Simulation summary

We ran AM05 on tetragonal CoIrNi2Cu8 [I4/mmm] (remark: doubtful: it includes the strain energy of another functional's geometry) and found that its ΔH_f is 0.07 eV atom⁻¹.

We ran SevenNet-0 (machine-learned potential) on triclinic Y2In2Se3S3 [P1] and found that its v_t (polycrystal) is 1.664 km s⁻¹ and its Debye temperature from elastic wave velocities is 188.0 K.

We ran DFT-r2SCAN on tetragonal LiCaSb [P4/nmm] and found that its harmonic average of the effective mass of holes over crystal directions is 0.302 mₑ.

We ran rVV10 on triclinic CdHg5S4Se2 [P1] and found that its cell volume per atom is 25.6 Å3/atom.

We ran DFT-HSE06 on tetragonal Pt2SSe [P-4m2] (under uniaxial strain of -3% in the [110] direction) (remark: doubtful: the k-points may have missed a band edge, or a crossing of bands) and found that its calculated E_gap is 1.43 eV.

We ran DFT-r2SCAN on rhombohedral BaSrSbCl [R3m] (remark: without LO-TO splitting) and found that its top zone-centre optical mode is 132 cm⁻¹.

We ran PET-OMat-S (machine-learned potential) on tetragonal YZrIr2Al [I-4m2] (under uniaxial strain of -2.4% in the [001] direction) (remark: without LO-TO splitting) and found that its top zone-centre optical mode is 324 cm⁻¹.

When Ga4NP2Sb [P-4m2] is calculated with HSE03 (remark: without LO-TO splitting), the top zone-centre optical mode is 446 cm⁻¹.

We ran PET-OMat-S (machine-learned potential) on tetragonal NaMg2AlS4 [I-42m] (biaxial ε_∥ = +2.4%, (100) plane) and found that its E(ε) − E(0) is 4.570 meV per atom and its avg. in-plane stress (+ = tension) is 1.291 GPa.

We ran DFT-PBEsol on CaAg2S2 [P-3m1] and found that its cell volume per atom is 19.8 Å3/atom.

When trigonal In3Al3NP5 [P3m1] (under uniaxial strain of +1% in the [1-100] direction) is calculated with DFT-HSE06, the calculated E_gap is 0.28 eV.

We ran DFT-PBEsol on BaPd2Sn [R-3m] (remark: without LO-TO splitting) and found that its top zone-centre optical mode is 190 cm⁻¹.